Relaxed structures from a DFT study of interstitial Ga at the perfect screw dislocation in Si (Fd-3m)

They can include metastable forms and reference structures, such as a clean host or a free molecule. Learned potentials proposed many of the starting structures, and made any amorphous part.

The defect in the dipole's cell (GaSi576, net moment 1 μB), relaxed in r2SCAN:
577
Lattice="20.3435 -18.8596 1.9249 19.8426 18.8596 -1.9245 0 0 15.3992" pbc="T T T"
Si 28.889 9.813 -0.961
Si 13.285 8.965 -0.69
Si 26.654 9.074 -0.737
Si 13.279 6.61 -0.625
Si 15.504 9.773 -0.551
Si 24.411 13.013 -0.577
Si 17.761 5.877 -0.459
Si 24.433 5.924 -0.538
Si 19.972 9.042 -0.493
Si 22.193 9.847 -0.537
Si 15.506 12.13 -0.519
Si 22.189 12.205 -0.485
Si 19.979 6.686 -0.449
Si 17.724 12.934 -0.444
Si 17.788 3.523 -0.317
Si 17.704 15.289 -0.312
Si 19.915 16.106 -0.291
Si 15.733 0.363 -0.026
Si 22.257 0.418 -0.034
Si 39.067 0.388 0.008
Si 19.854 18.458 -0.045
Si 13.569 -0.453 0.05
Si 5.598 0.443 0.081
Si 24.651 -3.495 0.404
Si 13.504 -2.812 0.361
Si 5.487 2.787 0.359
Si 34.53 3.478 0.389
Si 28.849 0.531 0.462
Si 32.311 2.664 0.517
Si 11.319 -3.703 0.643
Si 26.878 -2.69 0.553
Si 7.718 3.51 0.609
Si 11.306 -6.022 0.717
Si 7.711 5.885 0.704
Si 29.148 -6.666 0.843
Si 30.01 6.665 0.84
Si 30.018 9.025 0.917
Si 9.054 -6.687 1.041
Si 9.926 9.017 0.972
Si 9.925 6.653 1.051
Si 31.366 -5.902 1.182
Si 27.737 3.666 1.247
Si 27.761 5.992 1.156
Si 12.163 9.759 1.191
Si 25.542 9.856 1.232
Si 31.358 -3.526 1.272
Si 14.409 5.843 1.346
Si 25.543 12.219 1.297
Si 6.764 -2.663 1.378
Si 12.203 2.678 1.351
Si 16.631 6.646 1.441
Si 23.319 6.707 1.4
Si 16.626 9.002 1.39
Si 23.316 9.065 1.37
Si 18.846 9.807 1.432
Si 14.384 12.911 1.395
Si 4.545 -3.484 1.499
Si 33.59 -2.801 1.532
Si 25.552 2.795 1.533
Si 14.424 3.485 1.494
Si 21.099 5.907 1.483
Si 18.84 12.162 1.475
Si 21.057 12.97 1.464
Si 10.285 -0.55 1.603
Si 18.911 2.736 1.642
Si 21.121 3.552 1.62
Si 21.03 15.324 1.605
Si 33.522 -0.459 1.843
Si 23.339 -0.38 1.928
Si 2.2 0.418 1.906
Si 12.404 0.354 1.885
Si 18.972 0.387 1.916
Si 25.507 0.439 1.853
Si 35.732 0.362 1.923
Si 16.771 -0.432 1.962
Si 6.677 -0.338 2.028
Si 19.159 -16.12 2.179
Si 21.37 -15.304 2.201
Si 21.278 -3.539 2.213
Si 16.829 -2.785 2.189
Si 21.348 -12.949 2.332
Si 19.089 -6.699 2.339
Si 14.618 -3.591 2.291
Si 23.489 -2.722 2.263
Si 35.662 2.707 2.264
Si 4.362 3.577 2.285
Si 16.882 -12.217 2.371
Si 23.567 -12.146 2.409
Si 16.875 -9.86 2.423
Si 23.567 -9.788 2.442
Si 19.097 -9.055 2.381
Si 14.63 -5.946 2.42
Si 21.307 -5.893 2.351
Si 14.658 -13.021 2.461
Si 25.792 -6.624 2.518
Si 10.155 -2.774 2.511
Si 12.411 -9.094 2.62
Si 25.786 -8.98 2.58
Si 12.415 -6.745 2.629
Si 28.046 -3.492 2.592
Si 31.15 3.48 2.556
Si 28.03 -5.86 2.707
Si 8.813 2.868 2.656
Si 31.147 5.846 2.692
Si 28.775 0.537 2.943
Si 8.711 0.562 2.932
Si 28.891 9.828 2.895
Si 7.934 -5.867 3.033
Si 11.058 5.849 3.044
Si 32.513 -6.75 3.106
Si 28.901 2.862 3.088
Si 26.655 6.723 3.137
Si 26.659 9.079 3.133
Si 7.947 -3.498 3.153
Si 30.257 -2.774 3.218
Si 11.061 3.483 3.184
Si 13.284 6.631 3.23
Si 13.28 8.991 3.163
Si 24.434 5.934 3.323
Si 15.505 9.779 3.299
Si 22.191 9.84 3.309
Si 15.501 12.136 3.331
Si 24.409 13.001 3.262
Si 34.716 -3.593 3.45
Si 17.754 5.87 3.389
Si 19.973 6.679 3.398
Si 19.969 9.035 3.355
Si 22.187 12.197 3.361
Si 17.719 12.94 3.408
Si 3.396 -2.716 3.482
Si 15.562 2.698 3.477
Si 17.777 3.514 3.529
Si 24.444 3.58 3.457
Si 17.697 15.296 3.541
Si 36.929 -2.785 3.553
Si 22.236 2.77 3.567
Si 19.908 16.109 3.564
Si 3.243 -0.376 3.821
Si 36.895 -0.432 3.795
Si 26.735 -0.347 3.758
Si 15.6 0.356 3.836
Si 22.286 0.421 3.838
Si 39.096 0.387 3.84
Si 19.84 18.459 3.835
Si 13.377 -0.46 3.934
Si 20.097 -0.402 3.862
Si 5.408 0.438 3.899
Si 32.512 0.362 3.865
Si 22.496 -16.092 4.1
Si 18.035 -15.342 4.138
Si 17.95 -3.57 4.129
Si 20.161 -2.753 4.109
Si 24.634 -3.49 4.25
Si 13.49 -2.804 4.21
Si 30.408 -0.571 4.162
Si 5.473 2.796 4.21
Si 34.525 3.49 4.249
Si 18.008 -12.986 4.275
Si 24.688 -12.929 4.336
Si 20.228 -12.178 4.267
Si 20.221 -9.821 4.309
Si 15.754 -6.727 4.332
Si 22.437 -6.658 4.302
Si 17.972 -5.925 4.258
Si 13.536 -12.244 4.432
Si 15.756 -9.084 4.364
Si 22.443 -9.017 4.352
Si 24.659 -5.851 4.399
Si 26.853 -2.674 4.372
Si 32.304 2.685 4.387
Si 26.91 -12.149 4.508
Si 13.537 -9.89 4.499
Si 26.911 -9.794 4.521
Si 11.258 -3.527 4.458
Si 7.657 3.685 4.495
Si 11.265 -5.902 4.553
Si 7.669 6.004 4.57
Si 29.149 -6.686 4.695
Si 30.016 6.655 4.683
Si 29.141 -9.044 4.767
Si 9.93 9.023 4.823
Si 30.019 9.018 4.76
Si 9.05 -6.668 4.899
Si 9.922 6.666 4.897
Si 31.404 -6.028 5.017
Si 27.792 5.91 5.017
Si 31.416 -3.71 5.086
Si 27.795 3.547 5.107
Si 12.163 9.765 5.065
Si 25.53 9.873 5.082
Si 6.774 -2.695 5.198
Si 12.213 2.649 5.23
Si 14.408 5.832 5.195
Si 16.626 9 5.239
Si 23.311 9.07 5.221
Si 25.531 12.227 5.151
Si 4.552 -3.502 5.337
Si 14.433 3.469 5.349
Si 21.094 5.909 5.332
Si 16.63 6.641 5.291
Si 23.311 6.715 5.252
Si 18.848 9.807 5.28
Si 18.844 12.164 5.321
Si 14.385 12.911 5.253
Si 21.064 12.973 5.311
Si 33.599 -2.813 5.379
Si 25.574 2.791 5.38
Si 21.041 15.329 5.45
Si 8.691 0.533 5.453
Si 18.903 2.738 5.488
Si 21.113 3.554 5.468
Si 33.672 -0.454 5.699
Si 6.572 -0.371 5.732
Si 18.968 0.386 5.737
Si 25.648 0.445 5.682
Si 16.779 -0.434 5.762
Si 23.435 -0.37 5.778
Si 2.201 0.417 5.808
Si 35.836 0.361 5.771
Si 12.299 0.323 5.88
Si 19.168 -16.123 6.025
Si 21.379 -15.312 6.048
Si 16.825 -2.785 6.029
Si 14.615 -3.594 6.136
Si 21.286 -3.53 6.068
Si 23.501 -2.714 6.12
Si 35.678 2.701 6.105
Si 4.358 3.575 6.141
Si 21.354 -12.956 6.181
Si 16.884 -12.211 6.224
Si 19.099 -9.05 6.234
Si 19.092 -6.694 6.193
Si 21.311 -5.886 6.204
Si 14.662 -13.013 6.322
Si 23.573 -12.153 6.259
Si 16.878 -9.854 6.275
Si 23.565 -9.797 6.291
Si 14.631 -5.949 6.261
Si 12.407 -9.088 6.442
Si 25.792 -9.016 6.424
Si 12.408 -6.731 6.431
Si 25.785 -6.654 6.361
Si 28.007 -3.508 6.41
Si 8.822 2.755 6.362
Si 31.13 3.487 6.425
Si 28.011 -5.873 6.548
Si 10.164 -2.883 6.505
Si 31.137 5.855 6.548
Si 30.39 -0.598 6.635
Si 28.889 9.816 6.74
Si 10.266 -0.577 6.783
Si 7.918 -5.862 6.891
Si 30.256 -2.9 6.926
Si 11.042 5.846 6.888
Si 32.511 -6.745 6.997
Si 7.917 -3.497 7.032
Si 28.91 2.789 7.031
Si 11.029 3.478 7.007
Si 26.648 6.73 6.953
Si 13.285 8.963 7.012
Si 26.654 9.078 6.963
Si 13.279 6.609 7.076
Si 15.504 9.772 7.149
Si 24.41 13.015 7.12
Si 17.761 5.877 7.241
Si 24.432 5.935 7.165
Si 19.972 9.042 7.207
Si 22.193 9.847 7.162
Si 15.506 12.129 7.18
Si 22.189 12.206 7.214
Si 34.713 -3.594 7.303
Si 3.415 -2.716 7.322
Si 15.58 2.706 7.336
Si 24.444 3.582 7.296
Si 19.978 6.686 7.25
Si 17.723 12.934 7.256
Si 36.922 -2.785 7.412
Si 22.234 2.77 7.408
Si 17.79 3.523 7.384
Si 17.704 15.288 7.387
Si 19.914 16.106 7.408
Si 32.4 0.315 7.572
Si 3.375 -0.374 7.68
Si 20.074 -0.401 7.697
Si 26.667 -0.365 7.701
Si 36.876 -0.436 7.686
Si 15.734 0.364 7.675
Si 22.278 0.418 7.656
Si 39.064 0.387 7.711
Si 19.853 18.458 7.657
Si 13.57 -0.453 7.75
Si 5.599 0.443 7.781
Si 28.795 0.566 7.854
Si 22.49 -16.089 7.962
Si 18.044 -15.338 7.983
Si 17.943 -3.564 7.976
Si 20.154 -2.751 7.956
Si 18.014 -12.984 8.123
Si 20.232 -12.178 8.113
Si 17.966 -5.92 8.108
Si 24.643 -3.5 8.1
Si 13.504 -2.812 8.061
Si 5.487 2.787 8.059
Si 34.524 3.468 8.085
Si 24.689 -12.929 8.196
Si 20.223 -9.822 8.157
Si 15.752 -9.081 8.215
Si 22.444 -9.017 8.2
Si 15.746 -6.724 8.184
Si 22.438 -6.66 8.151
Si 24.66 -5.86 8.245
Si 26.865 -2.692 8.239
Si 32.305 2.641 8.204
Si 13.526 -12.227 8.284
Si 13.524 -9.864 8.346
Si 11.319 -3.702 8.344
Si 7.718 3.51 8.309
Si 26.904 -12.129 8.406
Si 26.907 -9.779 8.399
Si 11.307 -6.021 8.417
Si 7.71 5.885 8.405
Si 29.144 -6.677 8.54
Si 30.014 6.67 8.539
Si 29.143 -9.039 8.619
Si 30.021 9.029 8.616
Si 9.055 -6.685 8.741
Si 9.926 9.016 8.673
Si 9.925 6.653 8.752
Si 31.369 -5.933 8.873
Si 31.37 -3.571 8.947
Si 27.751 3.677 8.932
Si 27.763 6.001 8.861
Si 12.162 9.757 8.894
Si 25.539 9.864 8.929
Si 14.409 5.844 9.048
Si 25.542 12.224 8.995
Si 6.764 -2.663 9.077
Si 12.203 2.678 9.052
Si 16.631 6.646 9.141
Si 23.317 6.712 9.102
Si 16.626 9.003 9.09
Si 23.315 9.07 9.07
Si 18.846 9.808 9.132
Si 14.383 12.91 9.094
Si 4.545 -3.482 9.197
Si 33.586 -2.809 9.229
Si 25.561 2.809 9.225
Si 14.424 3.486 9.195
Si 21.099 5.908 9.183
Si 18.839 12.163 9.175
Si 21.057 12.97 9.163
Si 10.286 -0.549 9.303
Si 18.915 2.738 9.343
Si 21.127 3.552 9.321
Si 21.03 15.323 9.304
Si 33.477 -0.464 9.519
Si 25.512 0.457 9.536
Si 23.347 -0.375 9.633
Si 2.199 0.418 9.607
Si 12.405 0.354 9.584
Si 18.981 0.387 9.613
Si 35.702 0.355 9.614
Si 16.777 -0.431 9.66
Si 6.678 -0.338 9.728
Si 19.158 -16.121 9.88
Si 21.369 -15.305 9.902
Si 21.281 -3.535 9.914
Si 16.831 -2.784 9.889
Si 21.347 -12.95 10.033
Si 19.09 -6.699 10.04
Si 14.62 -3.589 9.992
Si 23.492 -2.717 9.962
Si 35.654 2.699 9.961
Si 4.362 3.577 9.985
Si 16.88 -12.221 10.071
Si 23.565 -12.147 10.109
Si 16.875 -9.862 10.123
Si 23.564 -9.789 10.142
Si 19.097 -9.056 10.081
Si 14.631 -5.944 10.12
Si 21.308 -5.89 10.052
Si 14.656 -13.028 10.16
Si 25.786 -6.629 10.217
Si 10.155 -2.773 10.211
Si 31.153 3.467 10.242
Si 12.413 -9.091 10.32
Si 25.783 -8.984 10.28
Si 12.417 -6.742 10.329
Si 28.027 -3.505 10.278
Si 28.825 0.5 10.335
Si 28.023 -5.87 10.403
Si 8.813 2.869 10.356
Si 31.145 5.837 10.389
Si 8.712 0.563 10.632
Si 28.892 9.83 10.595
Si 7.935 -5.865 10.733
Si 11.059 5.85 10.745
Si 32.512 -6.753 10.809
Si 28.911 2.823 10.764
Si 26.647 6.743 10.826
Si 26.655 9.093 10.829
Si 7.947 -3.496 10.853
Si 30.253 -2.839 10.875
Si 11.061 3.484 10.884
Si 13.284 6.634 10.932
Si 13.279 8.995 10.867
Si 24.435 5.937 11.023
Si 15.505 9.781 11
Si 22.19 9.841 11.011
Si 15.5 12.137 11.031
Si 24.408 13.002 10.962
Si 34.716 -3.595 11.147
Si 17.754 5.87 11.089
Si 19.973 6.679 11.098
Si 19.969 9.035 11.055
Si 22.187 12.198 11.062
Si 17.718 12.941 11.108
Si 3.396 -2.716 11.181
Si 15.563 2.698 11.177
Si 17.778 3.514 11.228
Si 24.459 3.582 11.159
Si 17.696 15.297 11.24
Si 36.927 -2.786 11.251
Si 22.247 2.773 11.269
Si 19.907 16.109 11.263
Si 26.774 -0.348 11.423
Si 3.244 -0.376 11.521
Si 36.878 -0.433 11.486
Si 15.603 0.356 11.533
Si 22.291 0.423 11.543
Si 39.084 0.386 11.536
Si 19.836 18.459 11.53
Si 13.378 -0.459 11.633
Si 20.102 -0.4 11.563
Si 5.408 0.438 11.599
Si 32.496 0.352 11.569
Si 30.397 -0.632 11.699
Si 22.495 -16.092 11.801
Si 18.029 -15.346 11.837
Si 17.953 -3.569 11.829
Si 20.164 -2.752 11.81
Si 24.642 -3.476 11.949
Si 13.49 -2.803 11.909
Si 5.473 2.797 11.91
Si 34.516 3.48 11.948
Si 18.006 -12.989 11.975
Si 24.688 -12.929 12.036
Si 20.226 -12.179 11.967
Si 20.221 -9.821 12.009
Si 15.755 -6.728 12.032
Si 22.44 -6.653 12.002
Si 17.973 -5.925 11.958
Si 13.534 -12.249 12.131
Si 15.755 -9.086 12.063
Si 22.444 -9.014 12.052
Si 24.663 -5.842 12.099
Si 26.869 -2.668 12.071
Si 32.291 2.676 12.084
Si 26.911 -12.147 12.208
Si 13.536 -9.894 12.198
Si 26.911 -9.792 12.221
Si 11.259 -3.526 12.158
Si 7.658 3.687 12.195
Si 11.266 -5.9 12.253
Si 7.67 6.006 12.27
Si 29.149 -6.683 12.395
Si 30.015 6.653 12.379
Si 29.141 -9.042 12.468
Si 9.93 9.027 12.524
Si 30.02 9.015 12.458
Si 9.051 -6.666 12.599
Si 9.922 6.669 12.597
Si 31.402 -6.02 12.718
Si 27.783 5.93 12.698
Si 31.418 -3.699 12.782
Si 27.813 3.564 12.818
Si 12.16 9.776 12.768
Si 25.529 9.874 12.783
Si 6.773 -2.695 12.898
Si 12.213 2.649 12.929
Si 14.408 5.831 12.895
Si 16.626 9 12.939
Si 23.311 9.07 12.921
Si 25.53 12.228 12.852
Si 4.552 -3.501 13.037
Si 14.432 3.469 13.048
Si 21.094 5.909 13.032
Si 16.63 6.641 12.991
Si 23.311 6.713 12.952
Si 18.848 9.807 12.98
Si 18.844 12.164 13.021
Si 14.385 12.913 12.954
Si 21.064 12.973 13.011
Si 33.603 -2.815 13.079
Ga 28.58 0.704 13.093
Si 25.59 2.78 13.08
Si 21.041 15.33 13.149
Si 8.691 0.533 13.153
Si 18.904 2.738 13.187
Si 21.114 3.554 13.167
Si 33.663 -0.46 13.403
Si 6.573 -0.371 13.432
Si 18.967 0.386 13.435
Si 25.643 0.422 13.37
Si 16.778 -0.435 13.46
Si 23.417 -0.369 13.498
Si 2.199 0.417 13.505
Si 35.829 0.36 13.469
Si 12.3 0.323 13.578
Si 19.165 -16.124 13.724
Si 21.377 -15.312 13.747
Si 16.825 -2.785 13.728
Si 14.615 -3.595 13.835
Si 21.289 -3.531 13.769
Si 23.504 -2.712 13.823
Si 35.674 2.701 13.805
Si 4.359 3.576 13.84
Si 21.354 -12.956 13.88
Si 16.879 -12.215 13.924
Si 19.097 -9.052 13.934
Si 19.092 -6.695 13.893
Si 21.311 -5.886 13.904
Si 14.656 -13.021 14.021
Si 23.573 -12.151 13.958
Si 16.875 -9.857 13.975
Si 23.567 -9.794 13.991
Si 14.631 -5.949 13.96
Si 12.406 -9.089 14.141
Si 25.794 -9.01 14.123
Si 12.408 -6.732 14.13
Si 25.79 -6.646 14.061
Si 28.01 -3.494 14.112
Si 8.822 2.756 14.062
Si 31.129 3.471 14.125
Si 28.017 -5.862 14.249
Si 10.164 -2.883 14.204
Si 31.126 5.843 14.248
Si 10.266 -0.577 14.482
Si 30.443 -0.565 14.494
Si 7.918 -5.862 14.591
Si 30.26 -2.88 14.622
Si 11.042 5.846 14.587
Si 26.646 6.725 14.648
Si 32.506 -6.729 14.704
Si 7.916 -3.497 14.732
Si 11.029 3.478 14.706
Si 28.923 2.753 14.763
Si 34.714 -3.592 15.005
Si 3.415 -2.717 15.023
Si 15.579 2.705 15.035
Si 24.447 3.567 14.993
Si 36.924 -2.783 15.113
Si 22.232 2.768 15.108
Si 32.459 0.343 15.313
Si 3.374 -0.374 15.378
Si 20.06 -0.403 15.401
Si 26.708 -0.362 15.427
Si 36.879 -0.434 15.382
Si 22.49 -16.089 15.661
Si 18.041 -15.339 15.682
Si 17.941 -3.566 15.675
Si 20.152 -2.754 15.655
Si 18.013 -12.984 15.822
Si 20.231 -12.178 15.812
Si 17.963 -5.923 15.807
Si 24.69 -12.927 15.895
Si 20.224 -9.822 15.856
Si 15.748 -9.085 15.914
Si 22.445 -9.016 15.899
Si 15.744 -6.727 15.883
Si 22.441 -6.659 15.851
Si 24.665 -5.856 15.945
Si 13.518 -12.236 15.983
Si 13.52 -9.87 16.045
Si 26.905 -12.126 16.105
Si 26.91 -9.775 16.098
Si 29.146 -9.031 16.319
